Calculated properties

Q: What does r²SCAN give for crystalline AlNb on amorphous HfO2 (remark: a learned potential made the glass; this method failed its lab check)?
A: The effective work function is 3.807 eV.

Task: estimate the r²SCAN result for amorphous HfO2 with a largely disordered CaW overlayer, with 2 interfacial O atoms per nm² (remark: a learned potential made the glass; this method failed its lab check).
Answer: effective work function 3.429 eV

Task: estimate the r²SCAN result for amorphous ZrO2 with a crystalline HfW overlayer, with 2 interfacial O atoms per nm² (remark: a learned potential made the glass; this method failed its lab check).
Answer: effective work function 3.792 eV

Task: estimate the r²SCAN result for amorphous HfO2 with a Ti3Nb overlayer (remark: a learned potential made the glass; this method failed a lab check: effective work function on HfO₂).
Answer: effective work function 3.617 eV

Q: What does r²SCAN give for Ni3Ca on amorphous Al2O3 (remark: a learned potential made the glass; this method failed a lab check: effective work function on HfO₂)?
A: The effective work function is 3.485 eV.

Q: What does r²SCAN give for Pt3Ta on amorphous Al2O3 (remark: a learned potential made the glass; this method failed a lab check: effective work function on HfO₂)?
A: The effective work function is 4.641 eV.

Q: What does r²SCAN give for largely disordered Zr3Ni on amorphous Al2O3 (remark: a learned potential made the glass; this method failed its lab check)?
A: The effective work function is 3.266 eV.

Task: estimate the r²SCAN result for amorphous HfSiO4 with a largely disordered Be3Sc overlayer (remark: a learned potential made the glass; this method failed its lab check).
Answer: effective work function 3.596 eV

Q: What does r²SCAN give for amorphous ZrO2 with a crystalline Ta3Hf overlayer, with 7 interfacial O atoms per nm² (remark: a learned potential made the glass; this method failed its lab check)?
A: The effective work function is 3.729 eV.

Q: What does r²SCAN give for amorphous ZrO2 with a crystalline V3Mo overlayer, with 4.5 interfacial O atoms per nm² (remark: a learned potential made the glass; this method failed its lab check)?
A: The effective work function is 3.846 eV.

Q: What does r²SCAN give for amorphous HfO2 with a crystalline HfMoN2 overlayer, with 2 interfacial O atoms per nm² (remark: a learned potential made the glass; this method failed its lab check)?
A: The effective work function is 4.068 eV.

Q: What does r²SCAN give for amorphous ZrO2 with a crystalline W3Hf overlayer, with 2 interfacial O atoms per nm² (remark: a learned potential made the glass; this method failed its lab check)?
A: The effective work function is 3.870 eV.

Q: What does r²SCAN give for LuZr on amorphous SiO2 (remark: a learned potential made the glass)?
A: The effective work function is 3.325 eV, the work function of the separated electrode is 2.943 eV and the W_sep (unrelaxed) is 3.436 J m⁻².

Task: estimate the r²SCAN result for amorphous ZrO2 with a largely disordered TiZr overlayer (remark: a learned potential made the glass; this method failed its lab check).
Answer: effective work function 3.758 eV

Q: What does r²SCAN give for amorphous ZrO2 with a Mo3Zr overlayer (remark: a learned potential made the glass; this method failed a lab check: effective work function on HfO₂)?
A: The effective work function is 3.795 eV.

Task: estimate the r²SCAN result for amorphous Al2O3 with a Tc3Al overlayer (remark: a learned potential made the glass; this method failed a lab check: effective work function on HfO₂).
Answer: effective work function 4.125 eV

Q: What does r²SCAN give for amorphous ZrO2 with an Y overlayer (remark: a learned potential made the glass; this method failed a lab check: effective work function on HfO₂)?
A: The effective work function is 3.571 eV.

Task: estimate the r²SCAN result for crystalline AlW on amorphous HfO2 (remark: a learned potential made the glass; this method failed its lab check).
Answer: effective work function 3.679 eV

Q: What does r²SCAN give for amorphous Al2O3 with a crystalline RuTc overlayer, with 2 interfacial O atoms per nm² (remark: a learned potential made the glass; this method failed its lab check)?
A: The effective work function is 4.808 eV.

Q: What does r²SCAN give for Mn on amorphous Al2O3 (remark: a learned potential made the glass; this method failed a lab check: effective work function on HfO₂)?
A: The effective work function is 4.235 eV.

Task: estimate the r²SCAN result for amorphous Al2O3 with a crystalline Ru3Pb overlayer, with 2 interfacial O atoms per nm² (remark: a learned potential made the glass; this method failed its lab check).
Answer: effective work function 4.834 eV

Task: estimate the r²SCAN result for amorphous ZrO2 with a crystalline TiW overlayer (remark: a learned potential made the glass; this method failed its lab check).
Answer: effective work function 3.727 eV

Task: estimate the r²SCAN result for amorphous Al2O3 with a largely disordered Ca3Y overlayer, with 4.5 interfacial O atoms per nm² (remark: a learned potential made the glass; this method failed its lab check).
Answer: effective work function 3.164 eV

Task: estimate the r²SCAN result for amorphous HfSiO4 with a crystalline Ta3MoC4 overlayer, with 7 interfacial O atoms per nm² (remark: a learned potential made the glass; this method failed its lab check).
Answer: effective work function 4.354 eV